DFT results

* La4PtO8 (Cmmm), on the lattice of La4NiO8: HSE06 hybrid DFT CBM effective mass 0.50 mₑ
* YTaO₄ (P4̄m2), external pressure of 2.5 GPa: GLLB-SC (remark: doubtful) CBM effective mass 1.04 mₑ
* Na₂ZnSiS₄ (Pc): GGA-PBEsol CBM effective mass 0.30 mₑ
* Be₂BO₃H (R3̄c), +3% (0001) biaxial strain, out-of-plane dimension fixed: GGA-PBEsol CBM effective mass 2.06 mₑ
* MgPb₂ZnS₄ (I4̄), external pressure of 4 GPa: r2SCAN meta-GGA CBM effective mass 0.40 mₑ
* PbGe₃O₈ (C2/m), uniaxially strained by -0.8% along [010]: GGA-PBEsol CBM effective mass 0.17 mₑ
* GeSe₂ (I4̄2d), +2.4% (001) biaxial strain, out-of-plane dimension fixed: r2SCAN meta-GGA CBM effective mass 0.76 mₑ
* RuO₄ (C2/c), external pressure of 2 GPa: rev-vdW-DF2 CBM effective mass 2.58 mₑ
* RbAlS2 (Immm): r2SCAN+D3(BJ) CBM effective mass 0.35 mₑ
* C₆H₄BCl₃N₂Te (C2/m), in the C₆H₄BCl₃N₂Se lattice: HSE06+D3(BJ) CBM effective mass 1.79 mₑ
* WTe2 (P-6m2), -1.5% biaxial strain in the (0001) plane, other dimensions held: TASK CBM effective mass 0.46 mₑ
* Sr₃Ge₂O₇ (I4/mmm), uniaxially strained by -1.5% along [110]: r2SCAN meta-GGA CBM effective mass 0.37 mₑ
* CsF (Fm-3m), on the lattice of TlF: GGA-PBEsol CBM effective mass 0.50 mₑ
* C₁₂H₁₂S₄ (P2₁/c), external pressure of 2 GPa: DFT-LDA CBM effective mass 4.48 mₑ
* Na₃Ba₃Sb₂Bi (P6̄2m): SCAN+rVV10 CBM effective mass 0.20 mₑ
* MgZn₃S₄ (P4̄3m): r2SCAN meta-GGA CBM effective mass 0.21 mₑ